## rock-salt MgO with 2 B on Mg sites and 2 N on O sites in a 16-formula-unit supercell, lowest arrangement found, stress-free, space group Cc, pseudocubic axes a ≤ b ≤ c, single domain at 0 K and fixed strain
DFT-LDA results
remark: the same calculation in r2SCAN+rVV10 missed its lab check; the rock-salt cell is probably only metastable; r2SCAN+rVV10 misses the rise in permittivity seen in real (Be,Mg)O films
mean static permittivity: 9.73
static permittivity along a: 9.03
static permittivity along b: 9.88
static permittivity along c: 10.3

## monoclinic gallium(III) oxide, Fe_Ga–S_O pair, charge +2, spin 5/2, on the O site with 3 Ga at a mean 1.91 Å and the Ga site with 6 O at a mean 2.00 Å, about C1 symmetry, nucleus: Ga with 4 O at 1.84 to 1.86 Å, 3.37 Å from the atom with the most spin
DD-PBE0 on HSE06 geometries results
remark: the sign means little, as η is near 1
quadrupole coupling eQVzz/h of ⁶⁹Ga: -14.0 MHz

## cubic yttria in Ia3̄, cubic, Zr_Y–Oᵢ pair, charge 0, spin 1/2, on the Y site with 6 O at a mean 2.28 Å, about C1 symmetry, nucleus: Y with 6 O at 2.25 to 2.30 Å, 4.15 Å from the atom with the most spin
hybrid DFT (HSE06) results
remark: this charge is never the stable one; the isotropic part lacks core polarization
isotropic ⁸⁹Y hyperfine coupling a: -4.01 MHz
axial ⁸⁹Y hyperfine coupling b (A∥ = a + 2b): -1.53 MHz

## diffusion of subsurface F toward the stepped Ir(211) surface, the most weakly bound atom of an adsorbed layer of 9.6 F atoms/nm² (7 per cell), with the others left on the surface, from its most stable site 2.15 to 4.3 Å deep to that up to 2.15 Å deep
rev-vdW-DF2 + harmonic transition-state theory results
remark: not checked against measurements; the saddle leads to a state with a displaced host atom
log10 of the rate constant in s⁻¹ (200 °C): 12.1
log10 of the rate constant in s⁻¹ (300 °C): 12.3
log10 of the rate constant in s⁻¹ (400 °C): 12.4